{"compound": "BaAuSn", "space_group": "No. 194", "method": "DFT (PBEsol)", "remark": "without LO-TO splitting", "top optical phonon [cm⁻¹]": 158}
{"compound": "Ni3Ge2", "space_group": "R-3m", "system": "(0001) surface, 18.3 Å film", "method": "PET-OMat-S (machine-learned potential)", "surface energy [J/m²]": 1.25}
{"compound": "YRh4Ga2Al", "space_group": "R-3m", "system": "neutral Rh-on-Ga antisite, 32-atom cell", "method": "HSE06 hybrid DFT", "density of states within about 0.4 eV of the Fermi level [states/eV per atom]": 0.254}
{"compound": "TlMo2O2Cl7", "space_group": "No. 2", "system": "Sc substituting for Mo (Sc_Mo) (5-fold site), 1 in 8", "method": "DFT-LDA", "net spin moment of the cell [μB]": 5, "largest spin moment on one atom [μB]": 0.704}